Cu2NiTi (space group F-43m, No. 216); RPA@r2SCAN; energy per atom referenced to the P4/nmm structure 25.30 meV atom⁻¹
Hf2MnNi2 (space group Immm, No. 71); PBEsol+DMFT; largest local d moment surviving at long times in the paramagnet 3.003 μB; largest instantaneous d-shell moment m_inst 3.279 μB
Cl6FeKY (space group P312, No. 149); CAM-B3LYP (remark: doubtful: the run may have ended in a false, metastable or unconverged electronic or spin state); calculated bandgap 3.0 eV
As3Cl3S2Se (space group P1, No. 1), ordered P1 structure with 40% unlike-atom pairs; LDA; electronic density of states near the Fermi level (within about 0.4 eV) 0.290 states/eV per atom
B2LiNaP4Rb4 (space group Cm, No. 8); SevenNet-l3i5 (machine-learned potential); formation enthalpy -0.4 eV per atom
AlPt3 (space group Pm-3m, No. 221), +1.6% (110) biaxial strain; MEAM (force field); E_strained − E_unstrained 8.049 meV atom⁻¹; ⟨σ∥⟩ (tension positive) 5.509 GPa
F3V (space group C2/m, No. 12); LDA; magnetic moment per atom 0.5 Bohr magnetons per atom
3R-CCuNS, -1% (10-10) biaxial strain; PET-OMat-S (machine-learned potential); E_strained − E_unstrained 1.384 meV atom⁻¹; ⟨σ∥⟩ (tension positive) -1.321 GPa